Computed values

We ran MS-PBEl on Ni5Si [Pmmn] and found that its near-Fermi-level density of states (DOS, window half-width ≈ 0.4 eV) is 0.839 states/eV per atom, its DOS spin polarization near E_F is -36.80 % and its maximum site-projected spin moment is 0.459 μ_B.
When Mo_V (15-fold site) in Cr7V6 [#166] (1 of 24 replaced) is calculated with optB88-vdW, the near-Fermi-level density of states (DOS, window half-width ≈ 0.4 eV) is 1.138 states/eV per atom.
When Pb_Ir in A15 IrNb3 (1 of 8 replaced) is calculated with PBEsol, the near-Fermi-level density of states (DOS, window half-width ≈ 0.4 eV) is 0.831 states/eV per atom.
When RhHfSi [#62] is calculated with MS0, the near-Fermi-level density of states (DOS, window half-width ≈ 0.4 eV) is 0.581 states/eV per atom.
When K_Li in CdLiRb2F6 [#225] (1 of 4 replaced) is calculated with r2SCAN, the near-Fermi-level density of states (DOS, window half-width ≈ 0.4 eV) is 0.548 states/eV per atom.
When PdHfSb [#62] is calculated with r²SCAN+SOC, the near-Fermi-level density of states (DOS, window half-width ≈ 0.4 eV) is 0.396 states/eV per atom.
When Sb_Ge in V2Sc2GeSi [#99] (1 of 4 replaced) is calculated with PBEsol, the near-Fermi-level density of states (DOS, window half-width ≈ 0.4 eV) is 0.849 states/eV per atom, the DOS spin polarization near E_F is -0.26 %, the total spin magnetic moment of the cell is 1.416 μ_B and the maximum site-projected spin moment is 0.088 μ_B.
We ran r²SCAN+SOC on Ta_Nb (6-fold site) in Nb3Si2 [#127] (1 of 18 replaced) and found that its near-Fermi-level density of states (DOS, window half-width ≈ 0.4 eV) is 0.539 states/eV per atom.
We ran HSEsol on neutral Nb_W in WNb2Si3C6 [#156] (48-atom simulation cell) and found that its near-Fermi-level density of states (DOS, window half-width ≈ 0.4 eV) is 0.183 states/eV per atom.
When Ir_Nb in 2H-NbS2 (1 of 8 replaced) is calculated with r²SCAN+D3(BJ)+SOC (remark: doubtful: the cells may differ in a second way, such as a distortion that only some of them made, so their differences needn't come from the stated change), the near-Fermi-level density of states (DOS, window half-width ≈ 0.4 eV) is 0.364 states/eV per atom.
When In_Ta in Re3TaS4Te4 [#160] (1 of 4 replaced) is calculated with HSEsol, the near-Fermi-level density of states (DOS, window half-width ≈ 0.4 eV) is 0.271 states/eV per atom.
We ran r2SCAN on Pt_Sn in D019 SnTi3 [#194] (1 of 6 replaced) and found that its near-Fermi-level density of states (DOS, window half-width ≈ 0.4 eV) is 1.107 states/eV per atom.
When Pb_In in InPdZr6 [#200] (1 of 4 replaced) is calculated with LDA, the near-Fermi-level density of states (DOS, window half-width ≈ 0.4 eV) is 1.065 states/eV per atom.
We ran PBEsol on a neutral Ta vacancy (next to 12 Co, 2 Nb and 2 Ta) in Ta3NbCo8 [P-4m2] (24-atom cell) and found that its near-Fermi-level density of states (DOS, window half-width ≈ 0.4 eV) is 1.407 states/eV per atom, its DOS spin polarization near E_F is -3.33 %, its total spin magnetic moment of the cell is 1.199 μ_B and its maximum site-projected spin moment is 0.109 μ_B.
We ran r²SCAN-L on V6CrMo3Al2 [I4mm] and found that its near-Fermi-level density of states (DOS, window half-width ≈ 0.4 eV) is 0.875 states/eV per atom.
When YB6 [#221] is calculated with MN12-L, the near-Fermi-level density of states (DOS, window half-width ≈ 0.4 eV) is 0.123 states/eV per atom.